Computed values

Crystal	Case	Theory	Remark	Shortest lattice parameter of the pseudocubic cell [Å]	Intermediate pseudo-cubic cell parameter [Å]	max(apc, bpc, cpc) [Å]
P42/nmc tetragonal ZrO₂, Y on 6.25% of cation sites, compensating O vacancies on 1.56% of O sites	film constrained in plane to the (001) net of the polar phase, biaxially strained by -1%, own lowest-energy orientation, alloy modeled by one Zr₃₀Y₂O₆₃ SQS	DFT-LDA	not checked against measurements	4.981	5.057	5.168
Ca-doped antipolar orthorhombic Pbca ZrO₂ with 3.12% Ca on the cation sites and 1.56% charge-compensating O vacancies on the O sites	film constrained in plane to the (001) net of the polar phase, biaxially strained by 0%, own lowest-energy orientation, alloy modeled by one Zr₃₁CaO₆₃ SQS	DFT-LDA	not checked against measurements	5.020	5.041	5.214
Hf₀.₅Zr₀.₅O₂ with the monoclinic P21/c crystal structure	film constrained in plane to the (011) net of the polar phase, biaxially strained by +3%, own lowest-energy orientation, alloy modeled by one Hf₁₆Zr₁₆O₆₄ SQS	r²SCAN	not checked against measurements	4.923	5.076	5.425
Y-doped antipolar orthorhombic Pbca HfO₂ with 12.5% Y on the cation sites and 3.12% charge-compensating O vacancies on the O sites	zero pressure, one Hf₂₈Y₄O₆₂ SQS	r²SCAN	-	5.056	5.123	5.254
tetragonal (P42/nmc) HfO₂ co-doped with 12.5 at.% La and 12.5 at.% Nb (cation basis)	zero pressure, one Hf₂₄La₄Nb₄O₆₄ SQS	r²SCAN+rVV10	not checked against measurements	5.135	5.144	5.216
Pbca-HfO₂ (antipolar orthorhombic polymorph)	in-plane cell vectors of the polar phase's (001) plane scaled by +3% biaxial strain, own orientation of lowest energy	r²SCAN	not checked against measurements	4.891	5.181	5.404
monoclinic (P21/c) Hf0.5Zr0.5O2 with Ga on 6.25% of the cation sites, Sc on 6.25% of the cation sites and compensating vacancies on 3.12% of the O sites	stress-free, one quasi-random Hf14Zr14Ga2Sc2O62 cell	HSE	not checked against measurements	5.124	5.157	5.303
P42/nmc tetragonal ZrO₂, La on 12.5% of cation sites, compensating O vacancies on 3.12% of O sites	film constrained in plane to the (111) net of the polar phase, biaxially strained by -2%, own lowest-energy orientation, alloy modeled by one Zr₂₈La₄O₆₂ SQS	DFT-LDA	not checked against measurements; the tetragonal cell is distorted, and is tetragonal only on average	5.083	5.096	5.149
polar Pca2₁ HfO₂ containing Ba on 3.12% of cation sites together with compensating O-site vacancies on 1.56% of O sites	film constrained in plane to the (111) net of the polar phase, biaxially strained by +1%, own lowest-energy orientation, alloy modeled by one Hf₃₁BaO₆₃ SQS	DFT-LDA	not checked against measurements	5.000	5.036	5.225
La-doped monoclinic HfO₂ (P21/c) with La on 12.5% of cation sites and charge-compensating vacancies on 3.12% of O sites	film constrained in plane to the (001) net of the polar phase, biaxially strained by -2%, own lowest-energy orientation, alloy modeled by one Hf₂₈La₄O₆₂ SQS	r²SCAN	not checked against measurements	5.005	5.184	5.445
Si-substituted Pbca ZrO₂ (antipolar orthorhombic), Si/(all cations) = 6.25%	film constrained in plane to the (111) net of the polar phase, biaxially strained by -1%, own lowest-energy orientation, alloy modeled by one Zr₃₀Si₂O₆₄ SQS	GGA-PBEsol	not checked against measurements	5.004	5.042	5.209
monoclinic (P21/c) Hf0.5Zr0.5O2 with Nd on 12.5% of the cation sites and compensating vacancies on 3.12% of the O sites	stress-free, one quasi-random Hf14Zr14Nd4O62 cell	HSE	not checked against measurements	5.202	5.236	5.354
ZrO₂:N in the monoclinic P21/c phase, N on 3.12% of the anion sublattice, compensating V_O on 1.56% of sites	in-plane lattice fixed to that of the (001)-oriented polar phase under +2% biaxial strain, own lowest-energy orientation, Zr₃₂O₆₁N₂ supercell	DFT-LDA	not checked against measurements	5.116	5.120	5.312
Ga-doped monoclinic ZrO₂ (P21/c) with Ga on 6.25% of cation sites and charge-compensating vacancies on 1.56% of O sites	film constrained in plane to the (001) net of the polar phase, biaxially strained by +3%, own lowest-energy orientation, alloy modeled by one Zr₃₀Ga₂O₆₃ SQS	r²SCAN+rVV10	not checked against measurements	5.105	5.202	5.419
P42/nmc tetragonal Hf₀.₅Zr₀.₅O₂, Sb on 18.8% of cation sites, compensating O vacancies on 4.69% of O sites	zero pressure, one Hf₁₃Zr₁₃Sb₆O₆₁ SQS	DFT-LDA	not checked against measurements; the tetragonal cell is distorted, and is tetragonal only on average	5.080	5.105	5.111
Li-doped antipolar orthorhombic Pbca ZrO₂ with 6.25% Li on the cation sites and 4.69% charge-compensating O vacancies on the O sites	zero pressure, one Zr₃₀Li₂O₆₁ SQS	r²SCAN+rVV10	not checked against measurements	5.021	5.123	5.239
P42/nmc tetragonal Hf₀.₅Zr₀.₅O₂, Y on 12.5% of cation sites, compensating O vacancies on 3.12% of O sites	film constrained in plane to the (001) net of the polar phase, biaxially strained by 0%, own lowest-energy orientation, alloy modeled by one Hf₁₄Zr₁₄Y₄O₆₂ SQS	GGA-PBEsol	not checked against measurements; the tetragonal cell is distorted, and is tetragonal only on average	5.073	5.104	5.245
(Lu, Ta) co-doped monoclinic Hf₀.₅Zr₀.₅O₂ (P21/c) with 6.25% Lu and 6.25% Ta on the cation sites	zero pressure, one Hf₁₄Zr₁₄Lu₂Ta₂O₆₄ SQS	HSE	not checked against measurements	5.142	5.186	5.316
antipolar orthorhombic (Pbca) HfO₂ where Ta fills 12.5% and charge-compensating vacancies fill 3.12% of the cation sites	zero pressure, one Hf₂₇Ta₄O₆₄ SQS	r²SCAN	not checked against measurements	4.984	5.054	5.213
ZrO₂, tetragonal, S.G. P42/nmc, 12.5% of cation sites occupied by Ce	film constrained in plane to the (111) net of the polar phase, biaxially strained by 0%, own lowest-energy orientation, alloy modeled by one Zr₂₈Ce₄O₆₄ SQS	r²SCAN+rVV10	not checked against measurements	5.126	5.131	5.247
polar Pca2₁ ZrO₂ containing Sr on 3.12% of cation sites together with compensating O-site vacancies on 1.56% of O sites	film constrained in plane to the (111) net of the polar phase, biaxially strained by -3%, own lowest-energy orientation, alloy modeled by one Zr₃₁SrO₆₃ SQS	DFT-LDA	not checked against measurements	4.981	4.994	5.159
P42/nmc tetragonal ZrO₂, Yb on 6.25% of cation sites, compensating O vacancies on 1.56% of O sites	zero pressure, one Zr₃₀Yb₂O₆₃ SQS	r²SCAN	not checked against measurements	5.104	5.109	5.203
Hf₀.₅Zr₀.₅O₂:N in the monoclinic P21/c phase, N on 9.38% of the anion sublattice, compensating V_O on 4.69% of sites	zero pressure, one Hf₁₆Zr₁₆O₅₅N₆ SQS	r²SCAN+rVV10	not checked against measurements	5.157	5.170	5.300
polar Pca2₁ ZrO₂ containing Mg on 3.12% of cation sites together with compensating O-site vacancies on 1.56% of O sites	film constrained in plane to the (001) net of the polar phase, biaxially strained by -1%, own lowest-energy orientation, alloy modeled by one Zr₃₁MgO₆₃ SQS	DFT-LDA	not checked against measurements	4.964	5.077	5.151
tetragonal (P42/nmc) HfO2 with uncompensated vacancies on 1.56% of the O sites	stress-free, Hf32O63 cell	r²SCAN	not checked against measurements	5.055	5.055	5.197
Ca-doped antipolar orthorhombic Pbca Hf₀.₅Zr₀.₅O₂ with 3.12% Ca on the cation sites and 1.56% charge-compensating O vacancies on the O sites	film constrained in plane to the (111) net of the polar phase, biaxially strained by +1%, own lowest-energy orientation, alloy modeled by one Zr₁₆Hf₁₅CaO₆₃ SQS	DFT-LDA	not checked against measurements	5.006	5.054	5.224
P42/nmc HfO₂ containing 3.12 cation% Si and non-compensating O vacancies on 1.56% of the O sublattice	zero pressure, one Hf₃₁SiO₆₃ SQS	GGA-PBEsol	not checked against measurements	5.038	5.040	5.161
polar Pca2₁ HfO₂ containing Mg on 3.12% of cation sites together with compensating O-site vacancies on 1.56% of O sites	film constrained in plane to the (111) net of the polar phase, biaxially strained by -3%, own lowest-energy orientation, alloy modeled by one Hf₃₁MgO₆₃ SQS	r²SCAN+rVV10	not checked against measurements	4.971	5.007	5.156
ZrO₂, tetragonal, S.G. P42/nmc, 6.25% of cation sites occupied by Ce	film constrained in plane to the (111) net of the polar phase, biaxially strained by -3%, own lowest-energy orientation, alloy modeled by one Zr₃₀Ce₂O₆₄ SQS	DFT-LDA	not checked against measurements; the tetragonal cell is distorted, and is tetragonal only on average	5.067	5.087	5.179
tetragonal (P42/nmc) HfO2 with N on 9.38% of the anion sites and compensating vacancies on 4.69% of the O sites	stress-free, Hf32O55N6 cell	r²SCAN	not checked against measurements; the tetragonal cell is distorted, and is tetragonal only on average; the atoms moved further after the cell was relaxed, which leaves some stress	5.062	5.076	5.133
P42/nmc tetragonal Hf₀.₅Zr₀.₅O₂, Sc on 18.8% of cation sites, compensating O vacancies on 4.69% of O sites	zero pressure, one Hf₁₃Zr₁₃Sc₆O₆₁ SQS	r²SCAN	not checked against measurements; the tetragonal cell is distorted, and is tetragonal only on average; nearer to cubic than to tetragonal	5.091	5.092	5.099
Er-doped monoclinic HfO₂ (P21/c) with Er on 6.25% of cation sites and charge-compensating vacancies on 1.56% of O sites	film constrained in plane to the (111) net of the polar phase, biaxially strained by 0%, own lowest-energy orientation, alloy modeled by one Hf₃₀Er₂O₆₃ SQS	r²SCAN	not checked against measurements; the monoclinic phase is strongly distorted	5.083	5.190	5.404